{"compound": "Ti3Mn2Ga", "space_group": "P4/mmm", "method": "DFT (r2SCAN)", "remark": "metallic, and in good metals electrons carry most of the heat", "Pugh's ratio B/G": 2.13, "longitudinal elastic wave velocity (vl) [km/s]": 6.48, "speed of sound (transverse waves) [km/s]": 3.48, "average sound velocity [km/s]": 3.89, "Debye temperature θD [K]": 482, "κ_min [W/m-K]": 1.3}
{"compound": "Sn2GeTe3", "space_group": "P-3m1", "method": "r²SCAN+rVV10", "m* of holes parallel to the (001) plane [m_0]": 0.018, "mh* (∥ c) [m_0]": 0.063}
{"compound": "Hf2TiTaN", "space_group": "P4/mmm", "method": "DFT (r2SCAN)", "density of states at the Fermi level [per eV per atom]": 0.56}
{"compound": "IrGa2", "space_group": "Pnma", "method": "DFT (r2SCAN)", "real relative permittivity (n² − k²) at 633 nm": 14, "imaginary part of the dielectric function at 633 nm": 14}
{"compound": "BaCa2Pd2", "space_group": "C2/m", "method": "DFT (r2SCAN)", "N_5d(EF) of Ba in states/(eV·Ba atom)": 0.63, "N_3d(EF) of Ca in states/(eV·Ca atom)": 0.34, "N_4d(EF) of Pd in states/(eV·Pd atom)": 0.081}
{"compound": "WO3 (tungstia)", "space_group": "P6_3cm", "method": "r²SCAN shifted to the HSE06 gap", "n⊥c (λ = 589 nm)": 2.26, "index of refraction for c-polarized light (589 nm)": 2.22, "experiment": "WO3 (P21/c): refractive index 2.3, refractive index 2.5 (single crystal, 298 K, mean of principal indices, modified Chaulnes method)"}
{"compound": "CuBS2", "space_group": "P2_1", "method": "r²SCAN shifted to the HSE06 gap", "calculated blueshift of the absorption onset from the bandgap [eV]": 0.02, "absorption threshold for vertical transitions at α = 10 μm⁻¹ [eV]": 2.18, "direct contribution to the absorption coefficient at 589 nm [per μm]": 4.6, "limiting efficiency of a 0.5-micrometre-thick solar cell based on the direct absorption spectrum [%]": 22.4}
{"compound": "HfTaNiP", "space_group": "P21/m", "method": "DFT (r2SCAN)", "average atomic basin volume of hafnium from Bader analysis [Å³]": 13.6, "average atomic basin volume of tantalum from Bader analysis [Å³]": 15.1, "average atomic basin volume of nickel from Bader analysis [Å³]": 14.2, "average atomic basin volume of phosphorus from Bader analysis [Å³]": 17.5}
{"compound": "Pd7Ge2Te", "space_group": "I4/mmm", "method": "DFT (r2SCAN)", "L* value": 79, "a* value": -1, "b* coordinate in CIELAB colour space": 6, "chroma in the CIE L*a*b* colour space": 6}
{"compound": "Pt7Sn", "space_group": "Fm-3m", "method": "DFT (r2SCAN)", "N_5d(EF) of Pt in states/(eV·Pt atom)": 1.26, "N_5s(EF) of Sn in states/(eV·Sn atom)": 0.13, "N_5p(EF) of Sn in states/(eV·Sn atom)": 0.071}
{"compound": "LiCdScF6", "space_group": "P-31c", "method": "DFT (r2SCAN)", "scandium electric field gradient (Vzz) [×10²¹ V/m²]": 1.60, "EFG asymmetry parameter η at the Sc site": 0.00, "Sc quadrupolar coupling magnitude [MHz]": 8.53, "frequency of the uppermost Sc NQR line [MHz]": 1.83, "fluorine electric field gradient (Vzz) [×10²¹ V/m²]": 5.22, "EFG asymmetry parameter η at the F site": 0.66}
{"compound": "CeRu4As12", "space_group": "Im-3", "method": "DFT (r2SCAN)", "shear modulus μ [GPa]": 89.1, "Young's modulus of elasticity [GPa]": 220, "negative ratio of transverse to axial strain": 0.23, "volumetric mass density [g/cm³]": 7.73, "bulk modulus [GPa]": 137, "universal elastic anisotropy index": 0.04}
{"compound": "Tl3OCl", "space_group": "P63/mmc", "method": "r²SCAN+rVV10", "6s-projected electron count per Tl site in the occupied bands": 1.7, "centroid of the occupied Tl 6s PDOS (E_VBM = 0) [eV]": -4.17, "6p-projected electron count per Tl site in the occupied bands": 0.8, "centroid of the occupied Tl 6p PDOS (E_VBM = 0) [eV]": -3.40, "2p-projected electron count per O site in the occupied bands": 4.9, "centroid of the occupied O 2p PDOS (E_VBM = 0) [eV]": -2.27}
{"compound": "Zr3CoGa5", "space_group": "P-62m", "method": "DFT (r2SCAN)", "average volume per atom [A^3/atom]": 16.6}
{"compound": "C2H6N4NaO4P", "space_group": "C2/c", "method": "r²SCAN+rVV10", "energy separation between the two highest valence bands [eV]": 0.11}
{"compound": "Na2FeGeS4", "space_group": "I-4", "method": "DFT (r2SCAN)", "formation energy [eV atom⁻¹]": -0.88}